Computed values

gaseous Ni(O2CH)2⁺, doublet, cation of: bis(formato)nickel
functional: r2SCAN-D4//ωB97X-D3(BJ)
electronic energy of the quartet relative to the doublet: 1.32 eV